DFT results

[HSE06 with spin–orbit coupling] Hg0.3125Cd0.6875Te/CdTe on CdTe(110): electron barrier from the first layer into the second = 0.404 eV, hole barrier from the first layer into the second = 0.166 eV, calculated first layer's gap = 0.696 eV, calculated second layer's gap = 1.266 eV
[HSE06 with spin–orbit coupling] AlAsSb (Sb content 62.5%)/InAs, strained to AlAs0.3125Sb0.6875 (001): electron barrier from the first layer into the second = -1.139 eV, hole barrier from the first layer into the second = 0.001 eV, calculated first layer's gap = 1.450 eV, calculated second layer's gap = 0.312 eV
[HSE06 with spin–orbit coupling] AlAs/InGaAs (In content 31.25%), strained to GaAs (001): electron barrier from the first layer into the second = -0.401 eV, hole barrier from the first layer into the second = -0.692 eV, calculated first layer's gap = 1.971 eV, calculated second layer's gap = 0.878 eV
[HSE06 with spin–orbit coupling] HgMgS (Hg content 37.5%)/MgSSe (Se content 56.25%), strained to InP (001): electron barrier from the first layer into the second = 1.140 eV, hole barrier from the first layer into the second = 0.313 eV, calculated first layer's gap = 2.276 eV, calculated second layer's gap = 3.729 eV
[a dielectric-dependent hybrid with spin–orbit coupling] β-(In0.25Ga0.75)2O3/β-Al0.75In0.5Ga0.75O3, strained to β-Al0.75In0.5Ga0.75O3 (001): electron barrier from the first layer into the second = 0.361 eV, calculated first layer's gap = 4.558 eV, calculated second layer's gap = 4.942 eV
[HSE06 with spin–orbit coupling] Ge/ZnS0.75Te0.25 on GaAs(110) (remark: this method failed a lab check: barrier for electrons): electron barrier from the first layer into the second = 0.041 eV
[HSE06 with spin–orbit coupling] In0.4375Ga0.5625As/AlAs0.5Sb0.5 on InP(110): electron barrier from the first layer into the second = 0.871 eV, hole barrier from the first layer into the second = 0.048 eV, calculated first layer's gap = 0.601 eV, calculated second layer's gap = 1.520 eV
[HSE06 with spin–orbit coupling] In0.1875Al0.3125Ga0.5As/In0.75Al0.25P on AlAs0.625Sb0.375(001): electron barrier from the first layer into the second = 0.162 eV, hole barrier from the first layer into the second = 0.439 eV, calculated first layer's gap = 1.224 eV, calculated second layer's gap = 1.825 eV